Relaxed structures from a DFT study of these cases:
- the reaction Al* + en(g) → Al(en)* (en = ethylenediamine) at the added Al atom (originally bonded to 5 F) on α-AlF3(01-12) with one added AlF3 unit
- the reaction Al(en)* + 3 F* → AlF3(en)(g) (en = ethylenediamine) at the added Al atom (originally bonded to 5 F) on α-AlF3(01-12) with one added AlF3 unit
- the reaction Al* + 3 F* → AlF3(g) at the added Al atom (originally bonded to 5 F) on α-AlF3(01-12) with one added AlF3 unit
- the reaction Al* + 3 F* + en(g) → AlF3(en)(g) (en = ethylenediamine) at the added Al atom (originally bonded to 5 F) on α-AlF3(01-12) with one added AlF3 unit
- the etch reaction AlF3(s) + en(g) → AlF3(en)(g) (en = ethylenediamine) of bulk AlF3 (R-3c)
- the added Al atom (originally bonded to 5 F) carrying 1 en (en = ethylenediamine) on α-AlF3(01-12) with one added AlF3 unit

They can include metastable forms and reference structures, such as a clean host or a free molecule. Learned potentials proposed many of the starting structures, and made any amorphous part.

A slab (Al49C2F147H8N2), relaxed in r2SCAN+rVV10 with the first 56 atoms held:
208
Lattice="13.872 0 0 0.5614 13.8607 0 0 0 32.5" pbc="T T F"
F 6.68 0.451 6
F 13.616 0.451 6.001
F 3.353 3.916 6
F 10.285 3.914 6.001
F 6.958 7.379 6.001
F 13.898 7.383 6
F 3.633 10.847 6
F 10.57 10.849 6.001
F 1.965 0.369 7.363
F 8.901 0.369 7.363
F 3.991 1.794 7.396
F 10.927 1.794 7.397
F 5.574 3.834 7.363
F 12.509 3.834 7.362
F 0.663 5.26 7.395
F 7.6 5.259 7.396
F 2.246 7.3 7.363
F 9.181 7.299 7.362
F 4.272 8.725 7.396
F 11.207 8.725 7.395
F 5.854 10.765 7.363
F 12.791 10.765 7.363
F 0.944 12.19 7.396
F 7.88 12.19 7.396
Al 0.153 0.141 7.579
Al 7.089 0.141 7.579
Al 3.762 3.606 7.579
Al 10.697 3.606 7.58
Al 0.434 7.072 7.579
Al 7.37 7.071 7.579
Al 4.042 10.536 7.579
Al 10.978 10.537 7.579
Al 3.605 0.18 7.966
Al 10.541 0.18 7.967
Al 0.277 3.646 7.966
Al 7.214 3.645 7.967
Al 3.886 7.111 7.966
Al 10.822 7.111 7.965
Al 0.559 10.576 7.966
Al 7.494 10.576 7.966
F 6.93 1.913 8.076
F 13.866 1.913 8.076
F 2.002 3.298 8.083
F 8.938 3.297 8.086
F 3.603 5.378 8.076
F 10.539 5.378 8.075
F 5.611 6.763 8.085
F 12.546 6.763 8.082
F 7.211 8.843 8.075
F 14.147 8.843 8.077
F 2.283 10.227 8.084
F 9.219 10.228 8.083
F 3.883 12.308 8.076
F 10.819 12.308 8.077
F 5.891 13.693 8.084
F 12.827 13.693 8.084
F 11.082 3.341 9.418
F 0.808 6.802 9.418
F 7.751 6.808 9.423
F 4.424 10.255 9.412
F 11.353 10.273 9.425
F 8.041 13.73 9.419
F 4.119 3.359 9.468
F 1.075 13.75 9.45
F 3.284 0.617 9.601
F 10.243 0.605 9.62
F 6.907 4.071 9.615
F 13.852 4.064 9.616
F 3.569 7.516 9.618
F 10.504 7.541 9.613
F 7.178 11.003 9.614
F 14.11 10.995 9.614
F 5.47 0.594 10.844
F 4.565 12.396 10.828
F 12.398 0.6 10.938
F 0.669 2.011 10.929
F 7.623 2.013 10.875
F 2.138 4.059 10.945
F 9.072 4.074 10.861
F 11.211 5.492 10.878
F 5.735 7.527 10.866
F 12.665 7.537 10.875
F 0.939 8.941 10.87
F 7.88 8.953 10.883
F 2.406 10.985 10.866
F 9.341 11 10.881
F 11.491 12.417 10.892
F 4.272 5.471 10.952
Al 7.214 0.282 11.132
Al 10.817 3.749 11.129
Al 0.547 7.207 11.132
Al 7.483 7.208 11.138
Al 4.158 10.667 11.121
Al 11.095 10.679 11.14
Al 0.282 0.268 11.201
Al 3.89 3.728 11.242
Al 3.754 0.263 11.303
Al 0.416 3.748 11.344
Al 7.361 3.745 11.35
Al 10.953 7.219 11.348
Al 0.693 10.666 11.346
Al 7.627 10.681 11.348
Al 10.68 0.288 11.361
Al 4.02 7.206 11.353
F 3.506 2.001 11.631
F 10.424 2.054 11.615
F 5.627 3.393 11.613
F 12.529 3.43 11.602
F 7.107 5.51 11.616
F 14.023 5.516 11.599
F 2.26 6.896 11.616
F 9.202 6.896 11.614
F 3.77 8.977 11.599
F 10.702 8.982 11.617
F 12.807 10.347 11.612
F 5.874 10.356 11.613
F 7.381 12.446 11.613
F 14.318 12.417 11.621
F 2.577 13.779 11.596
F 9.485 13.82 11.616
F 6.901 0.748 12.882
F 13.892 0.677 12.946
F 10.519 4.227 12.865
F 7.176 7.69 12.873
F 14.092 7.66 12.873
F 3.847 11.147 12.859
F 10.779 11.146 12.88
F 3.641 4.109 12.993
F 4.787 13.767 12.994
F 11.019 0.017 13.091
F 0.765 3.536 13.064
F 7.8 3.465 13.053
F 4.43 6.99 13.061
F 11.333 6.96 13.077
F 1.084 10.345 13.058
F 8.009 10.421 13.075
F 2.189 0.658 14.241
F 4.296 2.06 14.331
F 5.795 4.151 14.32
F 1.254 12.478 14.313
F 11.21 2.16 14.418
F 7.903 5.637 14.384
F 2.377 7.619 14.376
F 9.324 7.606 14.444
F 4.556 9.087 14.408
F 11.466 9.093 14.445
F 12.936 11.038 14.397
F 5.991 11.058 14.431
F 8.122 12.563 14.417
Al 7.299 0.443 14.535
F 9.048 0.638 14.527
Al 10.904 3.896 14.509
F 12.649 4.149 14.471
F 0.925 5.634 14.531
Al 0.646 7.376 14.519
Al 7.577 7.36 14.52
Al 4.251 10.81 14.503
Al 11.194 10.832 14.525
Al 0.45 0.351 14.661
Al 3.897 0.381 14.724
Al 4.073 3.84 14.772
Al 10.848 0.406 14.926
Al 0.557 3.861 14.861
Al 7.479 3.896 14.887
Al 4.146 7.33 14.889
Al 11.082 7.343 14.916
Al 0.834 10.803 14.883
Al 7.759 10.808 14.909
F 0.206 2.09 15.044
F 3.791 5.593 15.041
F 5.655 0.105 15.144
F 12.614 0.053 15.061
F 7.158 2.084 15.133
F 2.299 3.509 15.062
F 9.291 3.552 15.083
F 10.765 5.543 15.127
F 5.96 7.033 15.11
F 12.885 7.046 15.098
F 0.509 9.008 15.148
F 7.446 9.013 15.13
F 2.641 10.486 15.106
F 9.559 10.514 15.098
F 4.121 12.482 15.099
F 11.071 12.464 15.165
F 1.019 0.143 16.375
F 3.444 0.742 16.428
F 4.44 3.513 16.408
F 10.644 0.847 16.529
F 0.272 4.132 16.527
F 7.297 4.326 16.485
F 10.818 7.727 16.517
F 3.835 7.772 16.47
F 0.538 11.231 16.467
F 7.474 11.231 16.497
H 0.198 2.604 17.48
Al 2.085 0.877 17.618
H 3.741 2.829 17.727
N 0.505 1.935 18.2
H 2.031 4.161 18.247
H 13.586 1.328 18.402
N 3.114 2.384 18.42
F 2.849 13.579 18.777
C 2.216 3.408 19.014
H 3.704 1.969 19.136
C 0.911 2.727 19.389
H 0.15 3.459 19.658
H 2.674 3.896 19.873
H 1.053 2.036 20.222

A slab (Al49C2F147H8N2), relaxed in r2SCAN+rVV10 with the first 56 atoms held:
208
Lattice="13.872 0 0 0.5614 13.8607 0 0 0 32.5" pbc="T T F"
F 6.68 0.451 6
F 13.616 0.451 6.001
F 3.353 3.916 6
F 10.285 3.914 6.001
F 6.958 7.379 6.001
F 13.898 7.383 6
F 3.633 10.847 6
F 10.57 10.849 6.001
F 1.965 0.369 7.363
F 8.901 0.369 7.363
F 3.991 1.794 7.396
F 10.927 1.794 7.397
F 5.574 3.834 7.363
F 12.509 3.834 7.362
F 0.663 5.26 7.395
F 7.6 5.259 7.396
F 2.246 7.3 7.363
F 9.181 7.299 7.362
F 4.272 8.725 7.396
F 11.207 8.725 7.395
F 5.854 10.765 7.363
F 12.791 10.765 7.363
F 0.944 12.19 7.396
F 7.88 12.19 7.396
Al 0.153 0.141 7.579
Al 7.089 0.141 7.579
Al 3.762 3.606 7.579
Al 10.697 3.606 7.58
Al 0.434 7.072 7.579
Al 7.37 7.071 7.579
Al 4.042 10.536 7.579
Al 10.978 10.537 7.579
Al 3.605 0.18 7.966
Al 10.541 0.18 7.967
Al 0.277 3.646 7.966
Al 7.214 3.645 7.967
Al 3.886 7.111 7.966
Al 10.822 7.111 7.965
Al 0.559 10.576 7.966
Al 7.494 10.576 7.966
F 6.93 1.913 8.076
F 13.866 1.913 8.076
F 2.002 3.298 8.083
F 8.938 3.297 8.086
F 3.603 5.378 8.076
F 10.539 5.378 8.075
F 5.611 6.763 8.085
F 12.546 6.763 8.082
F 7.211 8.843 8.075
F 14.147 8.843 8.077
F 2.283 10.227 8.084
F 9.219 10.228 8.083
F 3.883 12.308 8.076
F 10.819 12.308 8.077
F 5.891 13.693 8.084
F 12.827 13.693 8.084
F 11.079 3.341 9.418
F 0.808 6.802 9.418
F 7.751 6.808 9.423
F 4.424 10.255 9.412
F 11.353 10.273 9.424
F 1.077 13.746 9.445
F 8.04 13.731 9.421
F 4.117 3.36 9.47
F 3.287 0.616 9.603
F 10.241 0.605 9.62
F 6.911 4.069 9.616
F 13.852 4.069 9.614
F 3.569 7.516 9.618
F 10.503 7.541 9.613
F 7.179 11.003 9.614
F 14.109 10.997 9.613
F 4.565 12.396 10.829
F 5.471 0.596 10.851
F 12.397 0.598 10.933
F 0.668 2.011 10.917
F 7.626 2.012 10.88
F 9.073 4.075 10.869
F 4.272 5.472 10.95
F 11.209 5.491 10.88
F 5.735 7.528 10.867
F 12.664 7.537 10.874
F 0.938 8.942 10.867
F 7.881 8.952 10.884
F 2.406 10.985 10.867
F 9.343 10.999 10.881
F 11.493 12.416 10.891
F 2.137 4.059 10.954
Al 7.215 0.281 11.135
Al 10.816 3.748 11.13
Al 0.547 7.207 11.132
Al 7.482 7.208 11.138
Al 4.159 10.667 11.122
Al 11.095 10.678 11.138
Al 0.283 0.268 11.19
Al 3.892 3.729 11.248
Al 3.755 0.264 11.307
Al 0.414 3.748 11.339
Al 10.953 7.219 11.348
Al 0.693 10.667 11.344
Al 7.627 10.681 11.348
Al 10.679 0.287 11.359
Al 7.361 3.745 11.354
Al 4.02 7.205 11.354
F 3.505 2.001 11.632
F 10.424 2.052 11.616
F 5.629 3.39 11.613
F 12.527 3.427 11.594
F 7.107 5.511 11.616
F 14.021 5.517 11.599
F 2.259 6.896 11.616
F 9.202 6.896 11.614
F 3.77 8.977 11.599
F 10.703 8.982 11.617
F 12.808 10.348 11.613
F 5.875 10.356 11.613
F 7.381 12.445 11.615
F 14.318 12.418 11.619
F 2.575 13.78 11.593
F 9.487 13.816 11.616
F 6.913 0.745 12.889
F 13.889 0.687 12.932
F 10.53 4.22 12.872
F 7.176 7.689 12.873
F 14.091 7.667 12.872
F 3.848 11.146 12.86
F 10.783 11.148 12.879
F 3.658 4.113 12.995
F 4.786 13.765 12.998
F 11.014 0.017 13.091
F 0.735 3.525 13.06
F 7.798 3.468 13.06
F 4.428 6.989 13.062
F 11.334 6.955 13.076
F 1.082 10.342 13.058
F 8.011 10.421 13.075
F 2.188 0.654 14.237
F 4.307 2.057 14.325
F 5.794 4.15 14.341
F 1.255 12.476 14.297
F 11.204 2.155 14.429
F 7.905 5.637 14.388
F 2.376 7.615 14.379
F 9.324 7.607 14.443
F 4.557 9.086 14.404
F 11.47 9.089 14.432
F 12.939 11.033 14.413
F 5.995 11.057 14.433
F 8.13 12.561 14.419
Al 7.3 0.441 14.545
Al 10.899 3.893 14.521
F 12.644 4.139 14.52
F 0.912 5.631 14.507
Al 0.645 7.375 14.516
Al 7.577 7.359 14.521
Al 4.256 10.809 14.502
Al 11.195 10.827 14.522
Al 0.451 0.353 14.635
F 9.053 0.635 14.56
Al 3.901 0.386 14.733
Al 4.077 3.832 14.79
Al 10.853 0.399 14.929
Al 0.555 3.854 14.856
Al 7.477 3.896 14.899
Al 4.146 7.327 14.89
Al 11.081 7.343 14.913
Al 0.84 10.802 14.88
Al 7.763 10.807 14.91
F 12.62 0.041 15.043
F 2.296 3.503 15.011
F 3.792 5.591 15.049
F 5.659 0.099 15.146
F 0.211 2.08 15.054
F 7.161 2.083 15.139
F 9.29 3.55 15.096
F 10.759 5.545 15.128
F 5.96 7.032 15.108
F 12.885 7.047 15.099
F 7.446 9.012 15.13
F 2.644 10.485 15.104
F 9.563 10.507 15.097
F 4.12 12.479 15.099
F 0.512 9.009 15.153
F 11.073 12.458 15.166
F 0.997 0.104 16.364
F 3.434 0.742 16.42
F 4.384 3.488 16.429
F 10.699 0.813 16.547
F 0.358 4.137 16.533
F 7.294 4.337 16.493
F 10.825 7.74 16.513
F 3.84 7.779 16.469
F 0.56 11.249 16.468
F 7.486 11.227 16.499
H 1.699 3.192 17.258
Al 2.063 0.73 17.619
H 3.223 2.964 17.755
N 2.262 2.635 17.917
H 13.39 0.682 18.342
H 13.559 2.917 18.592
F 3.348 13.611 18.739
N 0.389 0.952 18.793
C 0.312 2.356 19.287
C 1.72 2.932 19.266
H 1.702 4.005 19.454
H 0.527 0.306 19.565
H 2.357 2.453 20.012
H 13.74 2.412 20.28

A slab (Al49C2F147H8N2), relaxed in r2SCAN+rVV10 with the first 56 atoms held:
208
Lattice="13.872 0 0 0.5614 13.8607 0 0 0 32.5" pbc="T T F"
F 6.68 0.451 6
F 13.616 0.451 6.001
F 3.353 3.916 6
F 10.285 3.914 6.001
F 6.958 7.379 6.001
F 13.898 7.383 6
F 3.633 10.847 6
F 10.57 10.849 6.001
F 1.965 0.369 7.363
F 8.901 0.369 7.363
F 3.991 1.794 7.396
F 10.927 1.794 7.397
F 5.574 3.834 7.363
F 12.509 3.834 7.362
F 0.663 5.26 7.395
F 7.6 5.259 7.396
F 2.246 7.3 7.363
F 9.181 7.299 7.362
F 4.272 8.725 7.396
F 11.207 8.725 7.395
F 5.854 10.765 7.363
F 12.791 10.765 7.363
F 0.944 12.19 7.396
F 7.88 12.19 7.396
Al 0.153 0.141 7.579
Al 7.089 0.141 7.579
Al 3.762 3.606 7.579
Al 10.697 3.606 7.58
Al 0.434 7.072 7.579
Al 7.37 7.071 7.579
Al 4.042 10.536 7.579
Al 10.978 10.537 7.579
Al 3.605 0.18 7.966
Al 10.541 0.18 7.967
Al 0.277 3.646 7.966
Al 7.214 3.645 7.967
Al 3.886 7.111 7.966
Al 10.822 7.111 7.965
Al 0.559 10.576 7.966
Al 7.494 10.576 7.966
F 6.93 1.913 8.076
F 13.866 1.913 8.076
F 2.002 3.298 8.083
F 8.938 3.297 8.086
F 3.603 5.378 8.076
F 10.539 5.378 8.075
F 5.611 6.763 8.085
F 12.546 6.763 8.082
F 7.211 8.843 8.075
F 14.147 8.843 8.077
F 2.283 10.227 8.084
F 9.219 10.228 8.083
F 3.883 12.308 8.076
F 10.819 12.308 8.077
F 5.891 13.693 8.084
F 12.827 13.693 8.084
F 11.074 3.342 9.419
F 0.812 6.805 9.416
F 7.746 6.807 9.426
F 4.424 10.249 9.413
F 11.354 10.271 9.424
F 8.045 13.727 9.412
F 4.124 3.356 9.461
F 1.071 13.757 9.469
F 3.28 0.625 9.597
F 10.254 0.608 9.621
F 6.901 4.071 9.616
F 13.844 4.068 9.611
F 3.574 7.517 9.622
F 10.499 7.54 9.612
F 7.18 11.001 9.615
F 14.116 10.998 9.616
F 5.472 0.593 10.83
F 4.569 12.394 10.815
F 0.667 2.013 10.934
F 7.62 2.016 10.871
F 2.138 4.061 10.932
F 9.061 4.072 10.868
F 4.27 5.472 10.944
F 11.202 5.491 10.877
F 5.733 7.523 10.883
F 12.663 7.539 10.865
F 0.946 8.947 10.865
F 7.878 8.948 10.887
F 2.413 10.984 10.872
F 9.345 10.996 10.881
F 11.497 12.415 10.886
F 12.408 0.609 10.965
Al 7.219 0.279 11.12
Al 10.809 3.748 11.131
Al 0.545 7.214 11.127
Al 7.483 7.205 11.141
Al 4.161 10.666 11.121
Al 11.101 10.678 11.14
Al 0.289 0.273 11.244
Al 3.886 3.729 11.223
Al 3.755 0.263 11.288
Al 0.408 3.751 11.331
Al 10.953 7.219 11.346
Al 7.632 10.678 11.347
Al 10.689 0.287 11.361
Al 7.354 3.743 11.353
Al 4.017 7.203 11.361
Al 0.697 10.672 11.353
F 3.511 2.005 11.628
F 10.417 2.053 11.615
F 5.618 3.397 11.617
F 12.519 3.437 11.596
F 7.103 5.508 11.621
F 14.021 5.523 11.588
F 2.258 6.898 11.619
F 9.201 6.894 11.616
F 3.778 8.974 11.613
F 10.703 8.98 11.615
F 12.812 10.344 11.615
F 5.878 10.356 11.613
F 7.385 12.443 11.612
F 14.321 12.418 11.633
F 2.591 13.778 11.6
F 9.49 13.816 11.603
F 6.904 0.75 12.858
F 10.488 4.227 12.865
F 7.174 7.674 12.882
F 14.092 7.693 12.859
F 10.788 11.141 12.88
F 3.859 11.152 12.861
F 0.08 0.665 13
F 0.758 3.527 13.034
F 3.647 4.134 12.981
F 4.79 13.755 12.974
F 11.04 0.01 13.078
F 7.753 3.472 13.075
F 11.338 6.95 13.072
F 4.411 6.955 13.081
F 1.089 10.363 13.068
F 8.019 10.406 13.072
F 2.234 0.671 14.334
F 4.318 2.063 14.292
F 9.072 0.658 14.42
F 11.21 2.175 14.417
F 5.753 4.098 14.445
F 12.626 4.189 14.413
F 0.922 5.645 14.383
F 7.875 5.618 14.436
F 2.388 7.592 14.413
F 9.322 7.586 14.43
F 4.559 9.074 14.413
F 11.474 9.086 14.421
F 6.007 11.045 14.415
F 12.941 11.038 14.442
F 1.258 12.487 14.375
F 8.183 12.543 14.4
Al 7.345 0.421 14.492
Al 10.893 3.901 14.508
Al 0.643 7.378 14.5
Al 7.578 7.351 14.529
Al 4.265 10.803 14.5
Al 11.2 10.828 14.528
Al 3.938 0.36 14.694
Al 4.018 3.812 14.732
Al 0.463 0.374 14.793
Al 0.515 3.897 14.811
Al 10.85 0.409 14.909
Al 7.482 3.864 14.924
Al 4.148 7.313 14.908
Al 11.088 7.341 14.908
Al 0.847 10.816 14.909
Al 7.777 10.799 14.902
F 0.165 2.156 15.036
F 2.271 3.519 14.999
F 5.705 0.055 15.052
F 12.589 0.067 15.064
F 7.175 2.043 15.142
F 9.283 3.552 15.097
F 3.819 5.544 15.126
F 10.752 5.545 15.134
F 5.957 7.027 15.115
F 12.891 7.038 15.096
F 0.523 9.006 15.133
F 7.452 9.004 15.139
F 2.663 10.486 15.114
F 9.568 10.489 15.107
F 4.157 12.478 15.123
F 11.049 12.463 15.144
F 0.948 0.245 16.438
F 3.807 0.805 16.432
F 0.3 4.34 16.443
F 10.533 0.834 16.494
F 4.185 3.29 16.479
F 7.249 4.255 16.525
F 10.817 7.747 16.503
F 3.861 7.758 16.492
F 0.574 11.165 16.517
F 7.467 11.242 16.483
H 1.269 1.921 17.187
H 1.474 3.496 17.535
Al 3.631 2.045 17.685
N 1.778 2.56 17.819
H 3.531 13.441 18.404
H 0.902 0.169 18.812
N 2.975 0.473 18.886
F 4.683 2.492 18.882
C 1.324 2.236 19.199
H 0.263 2.453 19.317
C 1.603 0.756 19.403
H 3.64 0.402 19.649
H 1.891 2.854 19.898
H 1.506 0.474 20.451
